Calculated properties

Formula, System, Theory, Remark, Principal ⁷⁵As hyperfine value (smallest in size) [MHz], Principal ⁷⁵As hyperfine value (middle in size) [MHz], Principal ⁷⁵As hyperfine value (largest in size) [MHz]
GaAs, "gold substitutional on gallium (AuGa), charge 0, spin 1, about C3v symmetry, nucleus: As with 4 Ga at 2.45 to 2.47 Å, 6.19 Å from the atom with the most spin, mean of 6 alike", hybrid DFT (HSE06), the ground state is unsure; sensitive to the k-mesh; the isotropic part lacks core polarization; in a test radical the isotropic part was over 25% off the all-electron value, 2.84, 3.29, 28.3